Task: estimate the DFT-PBEsol result for the band of the scissor of SbH2 bonded to Si (one mode per cell) at the reacting site after the step SbH3(g) → SbH2* + H* (at two bonded surface atoms (bare Si and bare Si)) on Si(110) slab with H atoms on the remaining surface sites (lateral cell size 1.3 nm²) (remark: the product may have lower forms).
Answer: vibrational frequency in the harmonic approximation 767 cm^-1

Task: estimate the r2SCAN+rVV10 result for a gain peak (mostly the Si-O stretch of O bonded to two Si) in the infrared difference spectrum (after less before, reacting groups only, field normal to the surface, 20 cm-1 line width) of the step O-H* + SiH3(NiPr2) → O-SiH3* + HNiPr2 on amorphous SiO2 with 4.1 OH/nm² (lateral cell size 1.5 nm²) (remark: such values missed their lab check in r2SCAN+rVV10; one small patch, and a learned potential made the glass; the product may have lower forms).
Answer: vibrational frequency in the harmonic approximation 1122 cm^-1

Task: estimate the r2SCAN+rVV10 result for the band of the antisymmetric Hf-F stretch of F bonded to three Hf (mixed with the Hf-F stretch of F bonded to two Hf; 3 modes per cell) on fluorinated monoclinic HfO2(-111), with 18.3 F per nm² (1.3 nm² cell) (remark: such values missed their lab check in r2SCAN+rVV10).
Answer: intensity-weighted band center in the harmonic approximation 526 cm^-1

Task: estimate the DFT-PBEsol result for the band of the skeletal bend at N bonded to two C and Hf (mixed with the skeletal bend at Hf bonded to four N and Si; one mode per cell) at the reacting site after the step Hf(NEtMe)4 → Hf(NEtMe)3* + NEtMe* on β-Si3N4(0001) with no adsorbed species (lateral cell size 1.5 nm²) (remark: such values missed their lab check in r2SCAN+rVV10; the product may have lower forms).
Answer: vibrational frequency in the harmonic approximation 400 cm^-1

Q: What does DFT-r2SCAN give for a C-on-Si antisite defect adjacent to interstitial C in 4H-silicon carbide (4H polytype, charge +2, Cs symmetry, local vibrational mode: the 2nd highest of 5)?
A: The vibrational frequency in the harmonic approximation is 1160 cm^-1 and the harmonic frequency with both ¹²C atoms of the defect replaced by ¹³C is 1135 cm^-1.

Q: What does DFT-PBEsol give for the band of the symmetric C-H stretch of CH3 bonded to Si (2 modes per cell) at the reacting site after the step O-H* + SiMe2(NMe2)2 → O-SiMe2(NMe2)* + HNMe2 on hydroxyl-covered (0001) face of alpha-Al2O3 with 15.3 bridged OH groups/nm² (lateral cell size 1.4 nm²) (remark: such values missed their lab check in r2SCAN+rVV10; the product may have lower forms)?
A: The intensity-weighted band center in the harmonic approximation is 2940 cm^-1.